First-principles data

1. (111) face-centered cubic Pb surface: DFT-PBE surface energy γ 0.3 J/m^2; vs lab value: Pb (Fm-3m): mean surface energy = 0.61 J/m²
2. (001) CsPt₂Zn surface [No. 65], another cut of the same face: DFT-PBE surface energy γ 0.5 J/m^2
3. (211) LiN₂Pa surface [No. 225]: r2SCAN+rVV10 surface energy γ 1.0 J/m^2
4. (100) AuLa₂ surface [No. 62]: DFT-PBE surface energy γ 0.8 J/m^2
5. (001) NO₂PtRh surface [No. 14]: DFT-r2SCAN surface energy γ 1.5 J/m^2
6. LaIrZnSnSi [P4/nmm], (101) surface: DFT-r2SCAN surface energy γ 1.2 J/m^2
7. (111) InLu surface [No. 123]: DFT-PBE surface energy γ 1.1 J/m^2
8. (001) Au₂Ga₂InSn surface [No. 115]: r2SCAN+rVV10 surface energy γ 0.9 J/m^2
9. (001) Cl₃Y surface [No. 12]: r2SCAN+D4 surface energy γ 0.1 J/m^2
10. Cs2YbI2Br2 [I4/mmm], (114) surface: r2SCAN+rVV10 (remark: perhaps lowered by a distortion) surface energy γ 0.4 J/m^2
11. (100) Sb₇Y₈ surface [No. 225]: DFT-r2SCAN surface energy γ 0.6 J/m^2
12. (111) Ge₂LaNi surface [No. 63], non-spin-polarized: DFT-r2SCAN surface energy γ 1.2 J/m^2
13. (331) AuBiYb surface [No. 216]: r2SCAN+rVV10 surface energy γ 1.0 J/m^2
14. (112̄0) La₂LuO₆Sc surface [No. 146]: DFT-r2SCAN surface energy γ 1.2 J/m^2
15. (0001) Al₃CoO₆ surface [No. 148], non-spin-polarized: DFT-r2SCAN surface energy γ 2.5 J/m^2
16. Ba3In2N2 [Cmcm], (201) surface: r2SCAN+rVV10 surface energy γ 0.6 J/m^2
17. (101̄1) BiCuSe₂ surface [No. 186]: r2SCAN+rVV10 (remark: may be polar) surface energy γ 0.6 J/m^2
18. (0001) AuGaHf surface [No. 187]: DFT-r2SCAN surface energy γ 1.7 J/m^2
19. KPt2 [Fd-3m], (110) surface: DFT-PBE surface energy γ 0.9 J/m^2
20. (001) NbRh surface [No. 51]: DFT-PBE surface energy γ 1.9 J/m^2
21. (001) LaTa₅W₃Zr surface [No. 129]: DFT-r2SCAN surface energy γ 0.7 J/m^2
22. (111) PPtRa surface [No. 198]: DFT-r2SCAN surface energy γ 0.7 J/m^2
23. D022 HfGa3 [I4/mmm], (101) surface, another cut: DFT-r2SCAN surface energy γ 1.5 J/m^2
24. (105) Ge₂PdY surface [No. 71]: DFT-r2SCAN surface energy γ 1.0 J/m^2
25. (001) In₂La surface [No. 74]: r2SCAN+rVV10 surface energy γ 1.0 J/m^2
26. (101̄1) B₂Ru₃Th surface [No. 191]: r2SCAN+rVV10 surface energy γ 2.5 J/m^2
27. (0001) NbS₂ surface [No. 194]: DFT-PBE surface energy γ 0.0 J/m^2
28. (101̄2) CuS₇SnTb₃ surface [No. 173]: DFT-r2SCAN (remark: may be polar) surface energy γ 0.7 J/m^2
29. (112̄1) B₂Rh₃Y surface [No. 191]: DFT-r2SCAN surface energy γ 1.9 J/m^2
30. (001) AgF₇Sn surface [No. 2]: rev-vdW-DF2 surface energy γ 0.1 J/m^2
31. CaAu2Si2 [I4/mmm], (103) surface: DFT-r2SCAN surface energy γ 0.8 J/m^2
32. NaAl3Ti2O9 [R-3], (0001) surface: DFT-r2SCAN surface energy γ 0.3 J/m^2